trigonal In₂CuAu₃Sn₃ (P3m1), neutral Au-on-In antisite (Au_{In}) (4-fold site), 36-atom cell, from the pure elements by r²SCAN+SOC (remark: doubtful: it includes the strain energy of another functional's geometry) → formation energy 0.56 eV
monoclinic MgIr₂Sn₂ (P2/c) by r2SCAN → density of states within about 0.4 eV of the Fermi level 0.377 states/eV per atom
trigonal RbGaBiH (P3m1) by PBEsol → bulk modulus 23 GPa
orthorhombic Fe₄Co (Fmmm), (010) surface plane, 7.9 Å film by HSE06 → work function 4.76 eV
monoclinic Sb₆S₄Se₂Te₃ (Cm), ultrathin sheet, 1 layer by LDA (remark: doubtful) → electron affinity 4.71 eV
ScMoC₂, thin (112̄0)-oriented layer, about 8 Å thick (on the ordered crystal's own axes), with Hf for the outermost Sc by r2SCAN (remark: doubtful) → work function 3.94 eV
monoclinic Ag₂HgGeSSe₃ (Cm), (010) surface plane, 12.4 Å film by MS-B86bl → electron affinity 4.84 eV
rhombohedral Ag₃Cu₂ (R3̄m), neutral Ag vacancy (V_{Ag}) (next to 9 Ag and 3 Cu), 35-atom cell by LDA → density of states within about 0.4 eV of the Fermi level 0.288 states/eV per atom
tetragonal W₈Cr (I4/mmm) by r2SCAN → formation energy 0.06 eV/atom
hexagonal calcium zinc oxysulfide (P6₃mc), (112̄0) surface plane, 5.6 Å film by HSE06 → ionization potential 5.85 eV
Ti3Si5C8 (Pm), neutral Ti vacancy (site 1 of 3), 32-atom cell by r²SCAN+D3(BJ)-ATM → calculated widest gap near the Fermi level 0.414 eV, calculated gap between filled and empty levels 0.414 eV
tetragonal CsAgCl₂ (P4/nmm), (100) surface plane, 5.0 Å film by PBEsol → surface energy 0.17 J/m2